Computed values

| Compound | System | Method | Remark | Result |
|---|---|---|---|---|
| InGaZnO₄ in a low-density amorphous state at 4.75 g/cm³ | O atom (bonded to 1 In, 2 Ga and 1 Zn; to 1 In and 2 Ga without the defect; 3.13 Å from the defect) at interstitial H (charge +1; as a hydroxyl; nearest metals Ga at 2.2 Å, Zn at 2.3 Å, Zn at 2.4 Å, In at 3.1 Å and Ga at 3.1 Å) | LAK on r2SCAN geometries | such values missed their lab check; a learned potential made the glass; includes a lasting rearrangement of the glass | ¹⁷O C_Q -3.22 MHz |
| low-cristobalite SiO₂ (101) facet terminated by single silanols at 4.9/nm² | surface O atom (bonded to Si, and to Si of the adsorbate; 0.1 Å above the adsorbate-free surface's top heavy atom) beside the adsorbed product of the step O-H* + SiHCl3 → O-SiHCl2* + HCl, surface coverage 0.61 nm⁻² | r2SCAN ΔSCF on r2SCAN+rVV10 geometries | its lab check passed, but had no case like this; the product may have lower forms | E_B(O 1s) (adsorbate-free surface E_vac = 0, calibrated to one experimental line) 538.63 eV; O 1s binding energy shift relative to the substrate peak 0.66 eV; initial-state part of BE(O 1s) − BE(substrate O 1s) 0.65 eV; final-state (screening) contribution to the O 1s binding energy shift from the substrate line 0.01 eV |
| cyclo[CH(O)CH2CH2CHCHCH] adsorbed on Ru(10-15) | - | rev-vdW-DF2 | - | shortest O–Ru bond length between adsorbate and surface 2.13 Å; shortest C–Ru bond length between adsorbate and surface 2.13 Å; intramolecular O–C bond length of the adsorbed species 1.47 Å; longest C–C bond in the adsorbed species 1.53 Å |